{"formula": "LuNi2 Laves phase", "sg": "#227", "xc": "revPBE", "theoretical band-gap energy [eV]": 0.00}
{"formula": "LiRhO2", "sg": "#166", "xc": "PW91", "theoretical band-gap energy [eV]": 0.75}
{"formula": "rock-salt TiN", "sg": "Fm-3m", "observed": "band gap 0 eV (rock-salt (B1), a metal, no gap)", "xc": "optB88-vdW", "theoretical band-gap energy [eV]": 0.00}
{"formula": "zinc-blende Si0.5Ge0.5", "case": "under 0.5 GPa", "observed": "Si0.5Ge0.5 (alloy, amorphous): optical gap 1.43 eV (film, hydrogenated a-Si,Ge:H, about 50 at.% Ge, magnetron sputtered, Tauc plot)", "xc": "optB86b-vdW", "theoretical band-gap energy [eV]": 0.59}